Computed values

| crystal | symmetry | case | functional | strain normal to the (0001) plane [%] |
|---|---|---|---|---|
| hexagonal WSi$_2$ | - | (0001) in-plane biaxial strain of -3.6% | PBE | 2.725 |
| In$_3$Ga$_5$Te$_3$Se$_5$ | P3m1, no. 156 | (0001) in-plane biaxial strain of -3% | PBE+D3(BJ) | 1.826 |